{"compound": "ε-CoSi", "method": "r2SCAN+rVV10", "shear elastic modulus [GPa]": 135, "Young's modulus (Y) [GPa]": 344}
{"compound": "RbB5C", "space_group": "P4/m", "method": "r2SCAN+rVV10", "shear elastic modulus [GPa]": 144, "Young's modulus (Y) [GPa]": 329}
{"compound": "Ga2TeSe", "space_group": "R3m", "method": "r2SCAN", "shear elastic modulus [GPa]": 14, "Young's modulus (Y) [GPa]": 33}
{"compound": "2H-LiNbSe2", "space_group": "P63/mmc", "method": "r2SCAN+rVV10", "shear elastic modulus [GPa]": 53, "Young's modulus (Y) [GPa]": 129}
{"compound": "FeAl3Si2", "space_group": "Pbcn", "method": "r2SCAN", "shear elastic modulus [GPa]": 89, "Young's modulus (Y) [GPa]": 216}
{"compound": "Ta4O5", "space_group": "Cmmm", "method": "r2SCAN", "shear elastic modulus [GPa]": 132, "Young's modulus (Y) [GPa]": 337}
{"compound": "MoNbZrHf2C5", "space_group": "P63mc", "method": "r2SCAN", "shear elastic modulus [GPa]": 196, "Young's modulus (Y) [GPa]": 477}
{"compound": "ZnRe10Mo3W2Hf8", "space_group": "C2/m", "method": "PBEsol", "shear elastic modulus [GPa]": 80, "Young's modulus (Y) [GPa]": 216}
{"compound": "KSc2OTe2", "space_group": "P4/mmm", "method": "r2SCAN", "shear elastic modulus [GPa]": 22, "Young's modulus (Y) [GPa]": 56}
{"compound": "Ti11PdO24", "space_group": "P2", "method": "r2SCAN+U", "shear elastic modulus [GPa]": 99, "Young's modulus (Y) [GPa]": 259}
{"compound": "Nb4Na13O17", "space_group": "P-1", "method": "r2SCAN", "shear elastic modulus [GPa]": 47, "Young's modulus (Y) [GPa]": 117}
{"compound": "SnB2O4", "space_group": "Pbcn", "method": "r2SCAN", "shear elastic modulus [GPa]": 33, "Young's modulus (Y) [GPa]": 82}
{"compound": "Hf2ScRbSe6", "space_group": "P-31m", "method": "r2SCAN", "shear elastic modulus [GPa]": 14, "Young's modulus (Y) [GPa]": 35}
{"compound": "HfNb5S8", "space_group": "Pm", "method": "r2SCAN", "shear elastic modulus [GPa]": 56, "Young's modulus (Y) [GPa]": 138}
{"compound": "Ti3MnGeO10", "space_group": "C2/m", "method": "r2SCAN+U", "shear elastic modulus [GPa]": 75, "Young's modulus (Y) [GPa]": 199}
{"compound": "CoRh2Zn", "space_group": "P4/mmm", "method": "r2SCAN", "shear elastic modulus [GPa]": 90, "Young's modulus (Y) [GPa]": 236}